{"compound": "ordered Si₀.₅Ge₀.₅", "space_group": "F-43m", "system": "Ge knock-on, struck atom bonded to 4 Si, 144 atoms per cell, 0 K, momentum transfer along [0.32 -0.48 1], 26° off the direction to a bonded atom, Si lying 2.2 Å downrange at a lateral offset of 1.1 Å", "method": "r2SCAN molecular dynamics", "remark": "not checked against measurements; from the kinematics of one head-on collision with a free atom", "minimum Xe ion energy to give the threshold recoil (for any lasting damage) [eV]": 17.9, "minimum electron energy to give the threshold recoil (for any lasting damage) [keV]": 392}
{"compound": "Si", "space_group": "Fd-3m", "system": "Si knock-on, struck atom bonded to 4 Si, 144 atoms per cell, 0 K, momentum transfer along [0.03 -1 0.37], 43° off the direction to a bonded atom, Si lying 4.3 Å downrange at a lateral offset of 1.2 Å", "method": "r2SCAN molecular dynamics", "remark": "not checked against measurements; may be too low, as the damage wasn't relaxed; from the kinematics of one head-on collision with a free atom", "minimum Xe ion energy to give the threshold recoil (for any lasting damage) [eV]": 25.8, "minimum electron energy to give the threshold recoil (for any lasting damage) [keV]": 165}
{"compound": "SiC", "space_group": "F-43m", "system": "C knock-on, T = 0 K, N = 184 atoms, CN = 4 (Si), PKA direction [1 0.08 0.09], 55° off the PKA→Si bond vector, impact parameter b = 0.5 Å to C 4.3 Å ahead", "method": "r2SCAN molecular dynamics", "remark": "not checked against measurements; from the kinematics of one head-on collision with a free atom", "minimum Xe ion energy to give the threshold recoil (for any lasting damage) [eV]": 70.3, "minimum electron energy to give the threshold recoil (for any lasting damage) [keV]": 107}
{"compound": "Al2O3", "system": "recoiling O atom, corundum structure, bonded to 4 Al, 190-atom cell at 0 K, kicked about 3° off [-1010], 48° from pointing at a bonded neighbour, on a line that passes 0.1 Å from the O atom 2.5 Å ahead", "method": "r2SCAN molecular dynamics", "remark": "this method missed its lab check in oxides; the damage healed quickly in one run near room temperature; from the kinematics of one head-on collision with a free atom", "minimum Xe ion energy to give the threshold recoil (for any lasting damage) [eV]": 55.8, "minimum electron energy to give the threshold recoil (for any lasting damage) [keV]": 139}
{"compound": "HfO₂", "system": "O knock-on, monoclinic baddeleyite structure, axes a < b < c, β = 99°, bonded to 3 Hf, 192-atom cell at 0 K, kicked about 3° off the line of one of its bonds, away from that neighbour, 33° from pointing at a bonded neighbour, 112° from the c axis, on a line that passes 1.0 Å from the O atom 2.3 Å ahead", "method": "r2SCAN molecular dynamics", "remark": "this method missed its lab check in oxides; from the kinematics of one head-on collision with a free atom", "minimum Xe ion energy to give the threshold recoil (for any lasting damage) [eV]": 73.3, "minimum electron energy to give the threshold recoil (for any lasting damage) [keV]": 177}
{"compound": "Si₃N₄", "system": "N knock-on, 182-atom β-Si₃N₄ cell at 0 K, struck atom outside the threefold axes with 3 bonds to Si, momentum tilted approx. 3° from [0001] and 34° from the direction of a bonded neighbour, N atom at forward distance 2.9 Å and lateral offset 0.1 Å", "method": "r2SCAN molecular dynamics", "remark": "not checked against measurements; from the kinematics of one head-on collision with a free atom", "minimum Xe ion energy to give the threshold recoil (for any lasting damage) [eV]": 56.5, "minimum electron energy to give the threshold recoil (for any lasting damage) [keV]": 113}
{"compound": "SiO2", "system": "recoiling O atom, α-quartz structure, bonded to 2 Si, 180-atom cell at 0 K, kicked along [-0.02 0.02 0.01 -1], 43° from pointing at a bonded neighbour, on a line that passes 1.1 Å from the Si atom 1.2 Å ahead", "method": "r2SCAN molecular dynamics", "remark": "this method missed its lab check in oxides; from the kinematics of one head-on collision with a free atom", "minimum Xe ion energy to give the threshold recoil (for any lasting damage) [eV]": 55.8, "minimum electron energy to give the threshold recoil (for any lasting damage) [keV]": 139}